## niobium trialuminide in I4/mmm, no. 139, Ca diffusion by exchange with a vacancy, substitutional on the Al site, paired with V_Al
r²SCAN results
Bader charge of Ca (in the lowest state): 1.07 e
magnetic moment of Ca (in the lowest state): 0 μB
relaxation volume (in the lowest state): 11.1 Å³
shortest Ca-Nb distance (in the lowest state): 2.85 Å
shortest Ca-Al distance (in the lowest state): 2.92 Å